r2SCAN+rVV10 predicts that MnNiIrPt (Pmmm) has a formation energy per atom of -0.29 eV/atom.
HSE06 predicts that C3 Ta1 Ti1 V1 (Imm2, No. 44) (remark: doubtful: it includes the strain energy of another functional's geometry) has a formation energy per atom of -0.78 eV/atom.
SevenNet-l3i5 (machine-learned potential) predicts that O1 S1 Y1 (Cmce, No. 64) has a formation energy per atom of -2.60 eV/atom.
MACE-MPA-0 (machine-learned potential) gives Ge4 Pb1 Si1 (P3m1, No. 156) a formation energy per atom of 0.15 eV/atom.
LDA predicts that Fe1 Mn3 Rh2 (P4/mmm, No. 123) (remark: doubtful: it includes the strain energy of another functional's geometry) has a formation energy per atom of 0.30 eV/atom.
PBEsol predicts that Mo1 Sc2 W1 (P4mm, No. 99) has a formation energy per atom of 0.05 eV/atom.
optPBE-vdW gives thiophosphoryl trifluoride (PSF₃) (Pmn2₁, No. 31) a formation energy per atom of -2.00 eV/atom.
AM05 predicts that Ge1 Si1 Ta2 Ti2 (P4mm, No. 99) has a formation energy per atom of -0.57 eV/atom.